Task: estimate the DFT-PBE result for a 2D sheet of Hf2VSe6 (biaxially strained in plane by -0.5%).
Answer: magnetic moment 0.13 μB per atom